PET-OMat-S (machine-learned potential) gives a neutral Ni-on-Cu antisite in Ni2CuAl3 [Cmmm] (24-atom cell, from the pure elements) an energy of formation of -0.85 eV.